Calculated properties

Formula & System & Functional & Remark & Result \\
\hline
the third intermediate in the aqueous cleavage of the Si-N bond of Si(NH2)2(OH)-NHSiH3 (a cluster model of silicon nitride) by H3PO4 & 2 further explicit waters, etchant at 1 mol/L, associative path; at this point: adduct & B3LYP-D4/C-PCM & - & Si-N distance (bond to the leaving group) 1.935 Å \\
second intermediate that forms as H3PO4 cleaves the Si–N bond of an aqueous SiF3-NHSi(OH)3 cluster representing silicon nitride & 3 further explicit waters, etchant at 1 mol/L, associative path; at this point: adduct & B3LYP-D4/C-PCM & - & Si-N distance (bond to the leaving group) 1.963 Å; Si-O distance (new bond) 1.653 Å; angle between the new bond and the bond to the leaving group 86 degrees \\
SiF$_{3}$-N(SiH$_{3}$)$_{2}$ (silicon nitride cluster model) + OH⁻ in water at the first intermediate of Si-N cleavage & 4 further explicit waters, etchant at 1 mol/L, associative path; at this point: adduct & B3LYP-D4/C-PCM & a structure keeps a stray imaginary mode & Si-N distance (bond to the leaving group) 1.743 Å; Si-O distance (new bond) 1.713 Å; angle between the new bond and the bond to the leaving group 122 degrees \\
third intermediate in the aqueous cleavage of the Si-N bond of Si(NHSiH3)(NH2)2-NH2 (a cluster model of silicon nitride) by two HF & 3 further explicit waters, etchant at 1 mol/L, its parts already together, associative path; at this point: adduct & B3LYP-D4/C-PCM & - & Si-N distance (bond to the leaving group) 1.706 Å; Si-F distance (new bond) 1.716 Å; angle between the new bond and the bond to the leaving group 92 degrees \\
first transition state in the aqueous cleavage of the Si-N bond of Si(OSiH3)3-NHSiH3 (a cluster model of silicon oxynitride) by OH⁻ with N(CH3)4⁺ & 3 further explicit waters, etchant at 1 mol/L, its parts already together, associative path; at this point: Si-O forms & B3LYP-D4/C-PCM & - & Si-N distance (bond to the leaving group) 1.703 Å; magnitude of the imaginary frequency 113 cm-1; Si-O distance (forming bond) 2.516 Å; angle between the forming bond and the bond to the leaving group 77 degrees \\
the first transition state in the aqueous cleavage of the Si-N bond of SiF3-NHSi(OH)3 (a cluster model of silicon nitride) by water (helped by H3PO4) & 3 further explicit waters, etchant at 1 mol/L, associative path; at this point: Si-O forms & B3LYP-D4/C-PCM & - & Si-N distance (bond to the leaving group) 1.684 Å; magnitude of the imaginary frequency 113 cm-1; Si-O distance (forming bond) 2.326 Å; angle between the forming bond and the bond to the leaving group 83 degrees \\
transition state 1 of the Si(NHSiH$_{3}$)(OH)$_{2}$-NHSiH$_{3}$ + H$_{2}$PO$_{4}$⁻ reaction in water (Si-N cleavage, silicon nitride cluster model) & 3 further explicit waters, etchant at 1 mol/L, associative path; at this point: Si-O forms & B3LYP-D4/C-PCM & - & Si-N distance (bond to the leaving group) 1.843 Å; magnitude of the imaginary frequency 83 cm-1; Si-O distance (forming bond) 2.434 Å; angle between the forming bond and the bond to the leaving group 77 degrees \\
third transition state in the aqueous cleavage of the Si-N bond of SiCl(OH)2-NHSiH3 (a cluster model of nitride with leftover Cl) by HO2⁻ (keeping its O-O bond) & 3 further explicit waters, etchant at 1 mol/L, associative path; at this point: H transfer & B3LYP-D4/C-PCM & - & Si-N distance (bond to the leaving group) 2.014 Å; magnitude of the imaginary frequency 489 cm-1 \\
TS3 for NH$_{3}$-assisted Si–N hydrolysis of Si(NHSiH$_{3}$)(OH)$_{2}$-NHSiH$_{3}$ (Si3N4 cluster model) in water & 3 further explicit waters, etchant at 1 mol/L, associative path; at this point: Si-N breaks & B3LYP-D4/C-PCM & - & Si-N distance (bond to the leaving group) 2.372 Å; magnitude of the imaginary frequency 112 cm-1 \\
second intermediate formed when HF with H$_{3}$O⁺ cleaves the Si-N bond of SiF$_{3}$-N(CH$_{3}$)SiH$_{3}$ (cluster model of SiCN) in water & 3 further explicit waters, etchant at 1 mol/L, its parts already together, associative path; at this point: adduct & B3LYP-D4/C-PCM & - & Si-N distance (bond to the leaving group) 1.932 Å \\
transition state 1 of the Si(OH)$_{2}$F-NHSiH$_{3}$ + H$_{2}$PO$_{4}$⁻ reaction in water (Si-N cleavage, silicon nitride cluster model) & 3 further explicit waters, etchant at 1 mol/L, associative path; at this point: Si-O forms & B3LYP-D4/C-PCM & - & Si-N distance (bond to the leaving group) 1.709 Å; magnitude of the imaginary frequency 134 cm-1; Si-O distance (forming bond) 2.312 Å; angle between the forming bond and the bond to the leaving group 80 degrees \\
first intermediate in the wet F⁻ etch of silicon nitride, cleaving the Si-N bond of the cluster model SiF$_{3}$-N(SiH$_{3}$)$_{2}$ in aqueous solution & 6 further explicit waters, etchant at 1 mol/L, associative path; at this point: adduct & B3LYP-D4/C-PCM & - & Si-N distance (bond to the leaving group) 1.730 Å \\
the first intermediate in the aqueous cleavage of the Si-N bond of SiCl(OH)2-NHSiH3 (a cluster model of nitride with leftover Cl) by OH⁻ with N(CH3)4⁺ & 3 further explicit waters, etchant at 1 mol/L, its parts already together, associative path; at this point: adduct & B3LYP-D4/C-PCM & - & Si-N distance (bond to the leaving group) 1.721 Å \\
intermediate in the aqueous cleavage of the Si-N bond of Si(NHSiH3)2(NH2)-NH2 (a cluster model of silicon nitride) by HF2⁻ with NH4⁺ & 3 further explicit waters, etchant at 1 mol/L, its parts already together, associative path; at this point: adduct & B3LYP-D4/C-PCM & - & Si-N distance (bond to the leaving group) 2.003 Å; Si-F distance (new bond) 1.735 Å; angle between the new bond and the bond to the leaving group 179 degrees \\
Si(NH$_{2}$)$_{2}$(OH)-NHSiH$_{3}$ + H$_{3}$O⁺ (aq), TS3 of acid hydrolysis of Si-N, silicon nitride cluster model & 1 further explicit water, etchant at 1 mol/L, associative path; at this point: 2 H transfers & B3LYP-D4/C-PCM & - & Si-N distance (bond to the leaving group) 1.902 Å; magnitude of the imaginary frequency 328 cm-1 \\
the second transition state in the aqueous cleavage of the Si-N bond of Si(OH)3-NHSiH3 (a cluster model of silicon nitride) by acid hydrolysis with H3O⁺ & 2 further explicit waters, etchant at 1 mol/L, associative path; at this point: Si-N breaks and H transfer & B3LYP-D4/C-PCM & - & Si-N distance (bond to the leaving group) 2.387 Å; magnitude of the imaginary frequency 177 cm-1 \\
intermediate of the gas-phase ligand exchange Ti(N(CH3)2)4 + SiH2I2 → Ti(N(CH3)2)3I + SiH2IN(CH3)2 & spin singlet, original and newly formed bonds coexisting & ωB97X-D3(BJ) & - & Si-N distance (bond that the reaction forms) 1.96 Å; Si-N Mayer bond order (bond that the reaction forms) 0.63 \\
second transition state in the aqueous cleavage of the Si-N bond of Si(OPO(OH)2)(OH)2-NHSiH3 (a cluster model of nitride in phosphoric acid) by F⁻ with NH4⁺ & 3 further explicit waters, etchant at 1 mol/L, its parts already together, associative path; at this point: Si-N breaks & B3LYP-D4/C-PCM & - & Si-N distance (bond to the leaving group) 2.933 Å; magnitude of the imaginary frequency 85 cm-1 \\
SiF$_{3}$-NHCH$_{3}$ cluster model of SiCN at the first transition state of silicon–nitrogen bond scission by OH⁻ in water & 3 further explicit waters, etchant at 1 mol/L, associative path; at this point: Si-O forms & B3LYP-D4/C-PCM & - & Si-N distance (bond to the leaving group) 1.654 Å; magnitude of the imaginary frequency 66 cm-1; Si-O distance (forming bond) 2.988 Å; angle between the forming bond and the bond to the leaving group 82 degrees \\
the first transition state in the aqueous cleavage of the Si-N bond of Si(OSiH3)(NH2)2-NHSiH3 (a cluster model of silicon oxynitride) by H2PO4⁻ & 3 further explicit waters, etchant at 1 mol/L, associative path; at this point: Si-O forms & B3LYP-D4/C-PCM & - & Si-N distance (bond to the leaving group) 1.699 Å; magnitude of the imaginary frequency 48 cm-1; Si-O distance (forming bond) 2.716 Å; angle between the forming bond and the bond to the leaving group 74 degrees \\
transition state of the gas-phase reaction Mo(N(CH3)2)4 + cyclo[OSiH2OSiH2] → Mo(OSiH2OSiH2N(CH3)2)(N(CH3)2)3 & singlet path, step 2 of 2; second reactant: a molecular model of a siloxane ring of two Si; surface modeled: silica & ωB97X-D3(BJ) & - & Si-N distance (bond that the reaction forms) 1.83 Å; Si-N Mayer bond order (bond that the reaction forms) 0.78 \\
first Si-N cleavage intermediate (silicon nitride cluster model SiF$_{3}$-NHSiH$_{3}$, etchant HF, aqueous) & 1 further explicit water, etchant at 1 mol/L, associative path; at this point: adduct & B3LYP-D4/C-PCM & - & Si-N distance (bond to the leaving group) 1.706 Å \\
third transition state in the aqueous cleavage of the Si-N bond of SiF3-N(SiH3)2 (a cluster model of silicon nitride) by H2O2 (keeping its O-O bond) & 3 further explicit waters, etchant at 1 mol/L, associative path; at this point: H transfer & B3LYP-D4/C-PCM & - & Si-N distance (bond to the leaving group) 1.817 Å; magnitude of the imaginary frequency 1003 cm-1 \\
the third intermediate in the aqueous cleavage of the Si-N bond of Si(NHSiH3)(NH2)2-NHSiH3 (a cluster model of silicon nitride) by H2F3⁻ & 3 further explicit waters, etchant at 1 mol/L, associative path; at this point: adduct & B3LYP-D4/C-PCM & - & Si-N distance (bond to the leaving group) 1.824 Å \\